Simulation summary

Within r²SCAN+SOC, cubic antiperovskite MgNi3C is found to have a spin magnetisation of 0.12 T.
Within r²SCAN+SOC, Fr2RbFeF6 in Fm-3m, #225 is found to have a spin magnetisation of 0.29 T.
Within r²SCAN+SOC, YCo3C in Pm-3m, #221 is found to have a spin magnetisation of 0.69 T.
ScNi7 in Fm-3m, #225 was studied in r²SCAN+SOC, where its spin magnetisation equals 0.45 T.